Computed values

At the r2SCAN+D3(BJ) level, ZrMoS4 in Pmmn (+3.6% uniaxial strain along [100]) shows a lowest q = 0 optical phonon frequency ν_opt (minus sign if imaginary) of 27.20 cm⁻¹. At the LDA level, HfPdAgAl in F-43m (at 20 GPa) shows a lowest q = 0 optical phonon frequency ν_opt (minus sign if imaginary) of 134.3 cm⁻¹. At the r2SCAN level, Ag2PbBr4 in C2/m (+0.75% biaxial strain in the (010) plane) (remark: doubtful: it relaxed to a cell whose proportions differ from the given one's by over 8%) shows a lowest q = 0 optical phonon frequency ν_opt (minus sign if imaginary) of 15.78 cm⁻¹. At the r2SCAN+SOC level, Ag5H3F2 in C2/m shows a density of states within about 0.2 eV of the Fermi energy of 0.093 states/eV per atom.